sodium ferrate(VI) (Na$_2$FeO$_4$) (Cmcm, #63), neutral $\mathrm{Va_{Na}}$ (6-fold site), 28-atom cell | DFT-PBE | net spin moment of the cell: 7 μB | largest spin moment on one atom: 1.072 μB